Calculated properties

formula, symmetry, system, functional, remark, result
Bi single atom + 2 V_S2 (adjacent columns) in free-standing 1H-WS2 monolayer, -, -, r²SCAN+rVV10, this method missed its lab check; a lower state that displaces an atom of the sheet isn't counted, "binding strength at the deepest site, measured from the isolated atom (positive if bound) 2.77 eV; ΔE at the most stable site vs. bulk Bi -0.22 eV; most favorable site energy, adatom on the perfect sheet as reference -2.50 eV"
one Ru atom on free-standing pristine monolayer 1H-NbS2, -, -, RPBE on rev-vdW-DF2 geometries, the same calculation in r2SCAN+rVV10 missed its lab check, "binding strength at the deepest site, measured from the isolated atom (positive if bound) 5.30 eV; transition-state energy relative to the isolated atom, for passage through the sheet -2.33 eV"
single molybdenum adatom on suspended monolayer WSe2 (1H polytype) without defects, -, -, RPBE on r²SCAN+rVV10 geometries, the same calculation in r2SCAN+rVV10 missed its lab check; a lower state that displaces an atom of the sheet isn't counted, "binding strength at the deepest site, measured from the isolated atom (positive if bound) 0.15 eV"
free-standing monolayer 1T-PtSe2 with one Pt vacancy and one adsorbed Mo atom, -, -, r²SCAN+rVV10, this method missed its lab check; a much deeper state that heals the lattice may be missing; a lower state that displaces an atom of the sheet isn't counted, "binding strength at the deepest site, measured from the isolated atom (positive if bound) 6.05 eV; ΔE at the most stable site vs. bulk Mo -0.06 eV; most favorable site energy, adatom on the perfect sheet as reference -4.44 eV"
"Ta/h-BN free-standing monolayer with a pentagon-heptagon grain boundary, tilt angle 21.8°, homoelemental N-N bonds (one Ta atom)", -, -, rev-vdW-DF2 on r²SCAN+rVV10 geometries, the same calculation in r2SCAN+rVV10 missed its lab check, "binding strength at the deepest site, measured from the isolated atom (positive if bound) 4.88 eV; transition-state energy relative to the isolated atom, for passage through the sheet -0.03 eV; most favorable site energy, adatom on the perfect sheet as reference -4.22 eV; transition-state energy for passing through the sheet, relative to an adatom on the pristine sheet 0.63 eV"
K single atom on free-standing 1H-phase MoS2 monolayer with one Nb dopant occupying one Mo site, -, -, HSE06+rVV10 on r²SCAN+rVV10 geometries, the same calculation in r2SCAN+rVV10 missed its lab check, "binding strength at the deepest site, measured from the isolated atom (positive if bound) 3.87 eV; transition-state energy relative to the isolated atom, for passage through the sheet 7.76 eV; most favorable site energy, adatom on the perfect sheet as reference -1.95 eV; transition-state energy for passing through the sheet, relative to an adatom on the pristine sheet 9.68 eV"
single Mn atom on freestanding 1H-TaS2 monolayer with one S vacancy in the top S layer, -, -, rev-vdW-DF2, the same calculation in r2SCAN+rVV10 missed its lab check, "binding strength at the deepest site, measured from the isolated atom (positive if bound) 3.20 eV; transition-state energy relative to the isolated atom, for passage through the sheet -0.95 eV; ΔE at the most stable site vs. bulk Mn 0.73 eV; ΔETS for passing through the sheet (ref. bulk Mn) 2.99 eV; most favorable site energy, adatom on the perfect sheet as reference 0.41 eV; transition-state energy for passing through the sheet, relative to an adatom on the pristine sheet 2.67 eV"
"one Hf atom on free-standing monolayer 1T-PtSe2 with two Se vacancies, one in each face and as close as they can be", -, -, rev-vdW-DF2 on r²SCAN+rVV10 geometries, the same calculation in r2SCAN+rVV10 missed its lab check; a lower state that displaces an atom of the sheet isn't counted, "binding strength at the deepest site, measured from the isolated atom (positive if bound) 8.12 eV"
"single Ca atom on unsupported monolayer hexagonal BN with a six-atom ring hole passivated by 6 H, one per rim atom", -, -, RPBE on r²SCAN+rVV10 geometries, the same calculation in r2SCAN+rVV10 missed its lab check, "binding strength at the deepest site, measured from the isolated atom (positive if bound) -0.18 eV; transition-state energy relative to the isolated atom, for passage through the sheet 1.65 eV; most favorable site energy, adatom on the perfect sheet as reference 0.08 eV; transition-state energy for passing through the sheet, relative to an adatom on the pristine sheet 1.55 eV"
"Pt single atom + 2 V_Se (adjacent, both top layer) in free-standing 1H-WSe2 monolayer", -, -, r²SCAN+rVV10, this method missed its lab check, "binding strength at the deepest site, measured from the isolated atom (positive if bound) 6.16 eV; ΔE at the most stable site vs. bulk Pt -0.05 eV; most favorable site energy, adatom on the perfect sheet as reference -3.47 eV"
single Fe atom on freestanding 1H-MoTe2 monolayer with one Te vacancy in the top Te layer, -, -, r²SCAN+rVV10, this method missed its lab check, "binding strength at the deepest site, measured from the isolated atom (positive if bound) 4.31 eV; transition-state energy relative to the isolated atom, for passage through the sheet -1.43 eV; ΔE at the most stable site vs. bulk Fe 0.57 eV; ΔETS for passing through the sheet (ref. bulk Fe) 3.46 eV; most favorable site energy, adatom on the perfect sheet as reference -2.77 eV; transition-state energy for passing through the sheet, relative to an adatom on the pristine sheet 0.11 eV"
one Mo atom adsorbed on 6% biaxially tensile-strained free-standing pristine graphene, -, -, r²SCAN+rVV10, this method missed its lab check, "binding strength at the deepest site, measured from the isolated atom (positive if bound) 0.64 eV; transition-state energy relative to the isolated atom, for passage through the sheet 2.68 eV; ΔE at the most stable site vs. bulk Mo 5.35 eV; ΔETS for passing through the sheet (ref. bulk Mo) 8.67 eV"
free-standing monolayer 1T-PtSe2 with one Pt vacancy and one adsorbed Ir atom, -, -, RPBE on r²SCAN+rVV10 geometries, the same calculation in r2SCAN+rVV10 missed its lab check; a much deeper state that heals the lattice may be missing; a lower state that displaces an atom of the sheet isn't counted, "binding strength at the deepest site, measured from the isolated atom (positive if bound) 6.41 eV; most favorable site energy, adatom on the perfect sheet as reference -3.26 eV"
copper, #225, "interstitial H paired with Si substituting for Cu, 108-site supercell, pair separation 3.16 Å, 3 common host neighbors, H coordinated by 6 Cu", DFT-r2SCAN, not checked against measurements, binding energy Eb (positive values indicate an attractive interaction) -0.022 eV
aluminium, #225, "interstitial N paired with Ru substituting for Al, supercell with 108 lattice sites", PBEsol on rescaled r²SCAN geometries, "not checked against measurements; takes r2SCAN's k-mesh correction, which is too large for this functional; may not be converged with the k-mesh", "binding energy (most stable structure identified, positive for attraction and negative for repulsion) 0.084 eV"
single Mn atom on free-standing graphene with a C monovacancy, -, -, r²SCAN+rVV10, this method missed its lab check, "binding strength at the deepest site, measured from the isolated atom (positive if bound) 5.89 eV; transition-state energy relative to the isolated atom, for passage through the sheet -3.08 eV; ΔE at the most stable site vs. bulk Mn -2.43 eV; ΔETS for passing through the sheet (ref. bulk Mn) 0.38 eV; most favorable site energy, adatom on the perfect sheet as reference -5.48 eV; transition-state energy for passing through the sheet, relative to an adatom on the pristine sheet -2.66 eV"
single tin adatom on suspended monolayer MoS2 (1H polytype) without defects, -, -, RPBE on r²SCAN+rVV10 geometries, the same calculation in r2SCAN+rVV10 missed its lab check, "binding strength at the deepest site, measured from the isolated atom (positive if bound) 0.63 eV; transition-state energy relative to the isolated atom, for passage through the sheet 5.93 eV"
Al single atom + 2 V_Se2 (adjacent columns) in free-standing 1H-MoSe2 monolayer, -, -, RPBE on r²SCAN+rVV10 geometries, the same calculation in r2SCAN+rVV10 missed its lab check, "binding strength at the deepest site, measured from the isolated atom (positive if bound) 3.06 eV; transition-state energy relative to the isolated atom, for passage through the sheet -2.86 eV; most favorable site energy, adatom on the perfect sheet as reference -2.28 eV; transition-state energy for passing through the sheet, relative to an adatom on the pristine sheet -2.08 eV"
lone iron atom on a free-standing one-layer 1T-HfSe2 membrane with one missing Se atom in the top face, -, -, r²SCAN+rVV10, this method missed its lab check, "binding strength at the deepest site, measured from the isolated atom (positive if bound) 3.76 eV; transition-state energy relative to the isolated atom, for passage through the sheet -2.63 eV; ΔE at the most stable site vs. bulk Fe 1.13 eV; ΔETS for passing through the sheet (ref. bulk Fe) 2.25 eV; most favorable site energy, adatom on the perfect sheet as reference -0.40 eV; transition-state energy for passing through the sheet, relative to an adatom on the pristine sheet 0.73 eV"
single nickel adatom on suspended monolayer MoTe2 (1H polytype) without defects, -, -, RPBE on r²SCAN+rVV10 geometries, the same calculation in r2SCAN+rVV10 missed its lab check, "binding strength at the deepest site, measured from the isolated atom (positive if bound) 3.11 eV; transition-state energy relative to the isolated atom, for passage through the sheet -2.82 eV"
one Fe atom on free-standing monolayer 1H-WS2 with one S vacancy in the upper face, -, -, RPBE on r²SCAN+rVV10 geometries, the same calculation in r2SCAN+rVV10 missed its lab check, "binding strength at the deepest site, measured from the isolated atom (positive if bound) 2.94 eV; transition-state energy relative to the isolated atom, for passage through the sheet 1.26 eV; most favorable site energy, adatom on the perfect sheet as reference -1.72 eV; transition-state energy for passing through the sheet, relative to an adatom on the pristine sheet 2.47 eV"
one K atom on free-standing graphene with a divacancy rebuilt as three pentagons and three heptagons, -, -, RPBE on r²SCAN+rVV10 geometries, the same calculation in r2SCAN+rVV10 missed its lab check, "binding strength at the deepest site, measured from the isolated atom (positive if bound) 2.00 eV; transition-state energy relative to the isolated atom, for passage through the sheet 9.93 eV; most favorable site energy, adatom on the perfect sheet as reference -1.11 eV; transition-state energy for passing through the sheet, relative to an adatom on the pristine sheet 10.82 eV"
lone rhodium atom on a free-standing one-layer 1T-PtS2 membrane with one missing S atom in the top face, -, -, rev-vdW-DF2 on r²SCAN+rVV10 geometries, the same calculation in r2SCAN+rVV10 missed its lab check, "binding strength at the deepest site, measured from the isolated atom (positive if bound) 4.77 eV; transition-state energy relative to the isolated atom, for passage through the sheet -2.40 eV; most favorable site energy, adatom on the perfect sheet as reference -1.40 eV; transition-state energy for passing through the sheet, relative to an adatom on the pristine sheet 0.98 eV"
one cesium atom on an unsupported 1H-WSe2 monolayer with a pair of selenium vacancies stacked directly above one another in the two faces, -, -, r²SCAN+rVV10, this method missed its lab check, "binding strength at the deepest site, measured from the isolated atom (positive if bound) 2.67 eV; transition-state energy relative to the isolated atom, for passage through the sheet 3.69 eV; ΔE at the most stable site vs. bulk Cs -1.89 eV; ΔETS for passing through the sheet (ref. bulk Cs) 4.47 eV; most favorable site energy, adatom on the perfect sheet as reference -1.21 eV; transition-state energy for passing through the sheet, relative to an adatom on the pristine sheet 5.15 eV"
"one Ru atom on free-standing monolayer 1H-MoS2 with two S vacancies, one in each face and as close as they can be, at 2% biaxial tension", -, -, r²SCAN+rVV10, this method missed its lab check, "binding strength at the deepest site, measured from the isolated atom (positive if bound) 4.93 eV; transition-state energy relative to the isolated atom, for passage through the sheet -3.44 eV; ΔE at the most stable site vs. bulk Ru 1.74 eV; ΔETS for passing through the sheet (ref. bulk Ru) 3.23 eV; most favorable site energy, adatom on the perfect sheet as reference -1.96 eV; transition-state energy for passing through the sheet, relative to an adatom on the pristine sheet -0.47 eV"
one Cu atom on free-standing monolayer 1H-WSe2 with a vacancy of one W and three of its Se neighbours (cut from the upper face), -, -, RPBE on r²SCAN+rVV10 geometries, the same calculation in r2SCAN+rVV10 missed its lab check, "binding strength at the deepest site, measured from the isolated atom (positive if bound) 2.90 eV; transition-state energy relative to the isolated atom, for passage through the sheet -2.91 eV; most favorable site energy, adatom on the perfect sheet as reference -2.45 eV; transition-state energy for passing through the sheet, relative to an adatom on the pristine sheet -2.46 eV"
single Cu adatom on a free-standing h-BN monolayer containing a single N vacancy, -, -, r²SCAN+rVV10, this method missed its lab check, "binding strength at the deepest site, measured from the isolated atom (positive if bound) 2.97 eV; transition-state energy relative to the isolated atom, for passage through the sheet -0.79 eV; ΔE at the most stable site vs. bulk Cu 1.17 eV; ΔETS for passing through the sheet (ref. bulk Cu) 3.35 eV; most favorable site energy, adatom on the perfect sheet as reference -2.39 eV; transition-state energy for passing through the sheet, relative to an adatom on the pristine sheet -0.21 eV"
single Ru adatom on a free-standing pristine 1T-HfS2 monolayer, -, -, RPBE on r²SCAN+rVV10 geometries, the same calculation in r2SCAN+rVV10 missed its lab check, "binding strength at the deepest site, measured from the isolated atom (positive if bound) 3.97 eV; transition-state energy relative to the isolated atom, for passage through the sheet -1.68 eV"
W single atom on freestanding graphene with a one-hexagon pore whose 6 edge atoms are singly passivated by F, -, -, RPBE on r²SCAN+rVV10 geometries, the same calculation in r2SCAN+rVV10 missed its lab check; a lower state that displaces an atom of the sheet isn't counted, "binding strength at the deepest site, measured from the isolated atom (positive if bound) 1.47 eV; most favorable site energy, adatom on the perfect sheet as reference -1.42 eV"
one Hf atom on free-standing monolayer 1H-MoS2 with O in place of one S of the upper face, -, -, rev-vdW-DF2 on r²SCAN+rVV10 geometries, the same calculation in r2SCAN+rVV10 missed its lab check; a lower state that displaces an atom of the sheet isn't counted, "binding strength at the deepest site, measured from the isolated atom (positive if bound) 4.30 eV; most favorable site energy, adatom on the perfect sheet as reference -1.68 eV"
one Ga atom on free-standing monolayer 1T-TiS2 with one S vacancy in the upper face, -, -, HSE06+rVV10 on r²SCAN+rVV10 geometries, the same calculation in r2SCAN+rVV10 missed its lab check, "binding strength at the deepest site, measured from the isolated atom (positive if bound) 3.05 eV; transition-state energy relative to the isolated atom, for passage through the sheet -0.59 eV; most favorable site energy, adatom on the perfect sheet as reference -0.25 eV; transition-state energy for passing through the sheet, relative to an adatom on the pristine sheet 2.21 eV"
"one Ti atom on free-standing monolayer 1T-PtSe2 with two Se vacancies, one in each face and as close as they can be", -, -, HSE06+rVV10 on r²SCAN+rVV10 geometries, the same calculation in r2SCAN+rVV10 missed its lab check; a lower state that displaces an atom of the sheet isn't counted, "binding strength at the deepest site, measured from the isolated atom (positive if bound) 6.13 eV"